First-principles data

We ran r²SCAN on tetragonal Li3Pd2H2(001) surface (I4/mmm, tetragonal) and found that its E_vac − EF is 2.7 eV. When orthorhombic K2Th5Si12(001) surface (Immm, orthorhombic) is calculated with GGA-PBE, the E_vac − EF is 1.7 eV. We ran r²SCAN on orthorhombic HfMoGe(101) surface (Pnma, orthorhombic) and found that its E_vac − EF is 3.8 eV. We ran r²SCAN on hexagonal SmPtP(0001) surface (P-6m2, hexagonal) and found that its E_vac − EF is 2.1 eV.